Calculated properties

formula, space group, case, functional, remark, result
HfZnCuAl, "F-43m, no. 216", -, DFT-LDA, doubtful, density of states within about 0.2 eV of the Fermi level 0.290 states/eV per atom; mean Fermi velocity 5.239 10⁵ m/s
K2ScSbS4, P2/m, -, r²SCAN, -, mean distance from S to its 3 nearest neighbours 2.696 Å
Ba4ZnCuO6, "C2/m, no. 12", -, r²SCAN, -, volume 17.4 Å³/atom
BaCuInSn2, Imm2, -, GAM, -, formation energy -0.15 eV/atom
ordered Ga0.5Al0.5O, "R-3m, no. 166", uniaxially strained by -2.4% along [1-100], PET-MAD-S 1.6 (machine-learned potential), without LO-TO splitting, highest zone-center phonon 789 cm-1
V3GaN, "Cmcm, no. 63", -, HSE, -, density of states within about 0.4 eV of the Fermi level 0.477 states/eV per atom
Ni5AuSn6, R-3, at 8 GPa, HSE, -, density of states within about 0.4 eV of the Fermi level 0.339 states/eV per atom
LiYS2, "P3m1, no. 156", -, r²SCAN, -, volume 22.3 Å³/atom